Simulation summary

1. hexagonal Al5 Ba2 Ca3 In1 [P6̄m2, No. 187]: r2SCAN meta-GGA elastic constant C11 74.5 GPa, elastic constant C12 23.3 GPa, elastic constant C13 19.3 GPa, elastic constant C33 60.2 GPa, elastic constant C44 20.7 GPa
2. Nb2V2Mo3 [C2/m]: r2SCAN meta-GGA reflectivity at 450 nm 59 %, reflectivity at 550 nm 62 %, reflectivity at 633 nm 63 %, reflectivity at 650 nm 63 %
3. orthorhombic N3 Sc1 Zr2 [Immm, No. 71]: r2SCAN meta-GGA mean Bader atomic volume of scandium 8.8 Å3, mean Bader atomic volume of zirconium 11.4 Å3, mean Bader atomic volume of nitrogen 13.1 Å3
4. monoclinic Au3 Ca2 Zn2 [C2/m, No. 12]: r2SCAN meta-GGA mean Bader charge on calcium atoms 1.43 e, mean Bader charge on gold atoms -1.01 e, mean Bader charge on zinc atoms 0.08 e